Calculated properties

## bond-breaking step that turns adsorbed TiI3 into adsorbed TiI2 plus iodine adatom on N/Ti-terminated TiN(100)
rev-vdW-DF2 results
remark: this method puts whole depositions too far uphill
ΔE_rxn (species adsorbed separately): 0.44 eV

## clean α-Al2O3(0001) surface, C atom (bonded to 2 H and 2 C) of intact adsorbed EtCOOH, adsorption density 0.73 nm⁻²
HSE06 ΔSCF on r²SCAN+rVV10 geometries results
remark: not checked against measurements; at best metastable, as a reacted form is lower
core-level C 1s binding-energy shift (relative to C bonded to 2 H and 2 C in gaseous EtCOOH): -0.15 eV